[HLE16] ordered In0.5Ga0.5Se0.25S0.75 (Pm): hole effective mass (harmonic mean over directions) = 1.192 m_e
[MACE-MPA-0 (machine-learned potential)] A-type gadolinium oxide, +3.38% shear deformation between [1-100] and [0001]: strain-induced change in total energy = 3.283 meV per atom, shear component of the stress tensor = 2.162 GPa
[r²SCAN] PtNiCu2 (I-4m2): mass per unit volume = 12.91 g/cm³, mean nearest-neighbor separation = 2.576 Å, unit-cell parameter a = 3.693 Å, lattice parameter c = 7.186 Å, minimum Pt–neighbor distance d_min = 2.576 Å
[rigid-ion Morse (force field)] ordered Mg1.5Zn0.5SiO4 (Cm), ε = +3% along [001], all other strain components zero: strain-induced change in total energy = 7.322 meV per atom, uniaxial normal stress (compression negative) = 8.029 GPa
[BEEF-vdW] TiNi4Ga (F-43m): ΔE_f = -0.3 eV/atom
[r2SCAN-L] ordered Mg0.25Cd0.5Hg0.25Te (P3m1): hole effective mass (harmonic mean over directions) = 0.202 m_e
[DD-RSH-CAM] CaAlGa3O7 (P1), +1% uniaxial strain along [010]: calculated smallest direct gap = 6.978 eV
[r²SCAN] Ta3W2 (I4/mmm) (remark: without LO-TO splitting): top zone-centre optical mode = 182 1/cm
[r²SCAN] Pt4Si3Ge (Pm), -2% uniaxial strain along [001]: V/N = 15 Å³ per atom
[HSE06] Ag2HgCl2Br2 (C2): calculated smallest direct gap = 2.551 eV
[r²SCAN] MoVS2Se2 (P3m1), at 1 GPa: net magnetization = 0.2 Bohr magnetons per atom
[r²SCAN] WTi5C3N3 (P4mm): mass per unit volume = 7.039 g/cm³, mean nearest-neighbor separation = 2.121 Å, unit-cell parameter a = 3.025 Å, lattice parameter c = 12.92 Å, average nearest-neighbor distance at the 6-coordinate W site = 2.153 Å
[DD-r2SCANH] SiF4 (silicon tetrafluoride) (I-43m): calculated electronic band gap = 15.6 eV
[DD-RSH-CAM] ordered Na0.5Li0.5SnBr3 (R3): calculated electronic band gap = 4.5 eV
[LDA] Ag2GaSn (P4/mmm): c44 = -7.70 GPa
[LDA] CdMgSn (P4/nmm): calculated electronic band gap = 0.0 eV
[AM05] ordered K0.5Na0.5Mg0.75Zn0.25P (Fmm2): electron band mass = 0.19 m_e
[GGA-PBEsol] ordered Ca3Al1.5Ga0.5As4 (P1): electron band mass = 0.46 m_e
[LDA] chalcopyrite MgSnAs2 (I-42d): V/N = 27 Å³ per atom
[r²SCAN] InGa5NPSb4 (Pmm2): V/N = 25 Å³ per atom
[LDA] LiTiRuSb (F-43m): frequency of the lowest Γ-point optical mode (negative values denote imaginary frequencies) = 201.7 1/cm
[GGA-PBEsol] CaZr2Ir2 (I4/mmm): ΔE_f = -0.6 eV/atom
[r2SCAN-L] Ru (ruthenium) (Fmm2): density of electronic states g(E) within roughly 0.2 eV on either side of the Fermi level = 0.844 states/eV per atom, average electron speed at the Fermi level = 5.548 10⁵ m/s, E − E_hcp = 109.0 meV per atom
[LAK] KCdAs (P4/nmm): ΔE_f = -0.5 eV/atom